(110) 180° domain wall in orthorhombic Pca21 HfO₂, with the tetragonal pattern reversed and the polar layers in register | r2SCAN+rVV10 (remark: not checked against measurements; the true top may be higher) | DW motion barrier, whole wall one step, O crossing the cation plane 47.7 mJ/m² | field that removes the barrier for the whole wall to move at 0 K (with oxygen crossing the cation plane) 5.8 MV/cm
180° domain boundary on (314̄0) in wurtzite BN, IDB*, kink density 1 per 3.5 cells, wall displacement via kink migration, ε_xx = ε_yy = -4% with z along the polar axis | DFT (PBEsol) (remark: not checked against measurements; the path didn't fully converge) | areal energy barrier for rigid domain-wall motion by one step 512.3 mJ/m²